Computed values

intermetallic V13Re2 (P-1, triclinic) by r²SCAN (remark: the magnetic order is undecided) → magnetic moment per atom 0.07 μ_B/atom
ZnBe2S3 (Fdd2) by r²SCAN+rVV10 → magnetic moment per atom 0.00 μ_B/atom
intermetallic LaYMg6 (R-3m, rhombohedral) by r²SCAN → magnetic moment per atom 0.00 μ_B/atom
lanthanum titanium nitride (LaTiN2) (Pmmn, orthorhombic) by r²SCAN → magnetic moment per atom 0.00 μ_B/atom
MgZnS2 (P-4m2) by r²SCANh → magnetic moment per atom 0.00 μ_B/atom
calcium mercury tin phosphide (CaHgSn2P4) (I-4, tetragonal) by r²SCAN+rVV10 → magnetic moment per atom 0.00 μ_B/atom
CuIn3Sb2Te2 (Fmm2, orthorhombic) by r²SCANh → magnetic moment per atom 0.00 μ_B/atom
AgIn2AsTe2 (I-4m2, tetragonal) by HSE06+D3 → magnetic moment per atom 0.00 μ_B/atom
erbium thallium nitride (Er3TlN) (Pm-3m, cubic) by r²SCAN (remark: 4f moments left out) → magnetic moment per atom 0.00 μ_B/atom
intermetallic MgAgBi (F-43m, cubic) by r²SCAN+rVV10 → magnetic moment per atom 0.00 μ_B/atom
intermetallic Ca2RhAl3 (P63/mmc, hexagonal) by r²SCAN → magnetic moment per atom 0.00 μ_B/atom
Na3Lu(PO4)2 (Pnnm, orthorhombic) by r²SCAN0 → magnetic moment per atom 0.00 μ_B/atom
barium zinc oxysulfide (BaZnOS) (Cmcm, orthorhombic) by HSE → magnetic moment per atom 0.00 μ_B/atom
intermetallic CsHgTl (Pnma, orthorhombic) by r²SCAN → magnetic moment per atom 0.00 μ_B/atom
bismuth nickel oxide (Bi2NiO6) (P42/mnm, tetragonal) by r²SCAN+U → magnetic moment per atom 0.00 μ_B/atom
Ag2CdSiSeS3 (Pmn21) by HSE06+D3 → magnetic moment per atom 0.00 μ_B/atom
Cu2HgGeTeS3 (Cm) by HSE → magnetic moment per atom 0.00 μ_B/atom
Zr2SnSi3 (C2221) by r²SCAN → magnetic moment per atom 0.00 μ_B/atom
CaGe3Se4 (Pm, monoclinic) by HSEsol → magnetic moment per atom 0.00 μ_B/atom
Sc4GeTe3 (Cmmm, orthorhombic) by r²SCAN+rVV10 → magnetic moment per atom 0.00 μ_B/atom
MgAl2GeN4 (Pmn21, orthorhombic) by r²SCAN → magnetic moment per atom 0.00 μ_B/atom
potassium terbium oxide (KTbO2) (R-3m, rhombohedral) by HSE (remark: 4f moments left out) → magnetic moment per atom 0.00 μ_B/atom
TaNb4Se2S2 (C2/m, monoclinic) by r²SCAN → magnetic moment per atom 0.00 μ_B/atom
lead zirconium oxide (PbZrO4) (I41/a, tetragonal) by HSEsol → magnetic moment per atom 0.00 μ_B/atom
intermetallic CaPd2Ga (Pnma, orthorhombic) by revTPSS → magnetic moment per atom 0.00 μ_B/atom
Sc4SbS2 (Cmcm, orthorhombic) by r²SCAN+rVV10 → magnetic moment per atom 0.00 μ_B/atom
PtInGe (P4/nmm) by r²SCAN+rVV10 → magnetic moment per atom 0.00 μ_B/atom
lithium cobalt fluoride (Li4CoF7) (P1, triclinic) by r²SCAN+U (remark: the magnetic order is undecided) → magnetic moment per atom 0.00 μ_B/atom
silver beryllium tin sulfide (Ag2BeSnS4) (I-4, tetragonal) by r²SCAN → magnetic moment per atom 0.00 μ_B/atom
intermetallic Ta3Ga2 (P4/mbm, tetragonal) by r²SCAN → magnetic moment per atom 0.00 μ_B/atom
GeS2 (Fd-3m) by r²SCAN → magnetic moment per atom 0.00 μ_B/atom
ZnH3CPO4 (R-3, rhombohedral) by r²SCAN → magnetic moment per atom 0.00 μ_B/atom